Calculated properties

At the DFT-r2SCAN level, SrCuSb [P63/mmc] (+2% uniaxial strain along [0001], other dimensions held) (remark: doubtful) shows a density of states N(E) averaged over approximately EF ± 0.2 eV of 0.055 states/eV per atom.